First-principles data

Formula  Symmetry  Theory  Energy of mixing from InGa3As4 and InAl3As4 in the I-42m structure [meV/atom]  Highest zone-centre vibration of the computed cell [cm⁻¹]
ordered In0.25Al0.25Ga0.5As  I-4, No. 82  LDA  1.617  346.6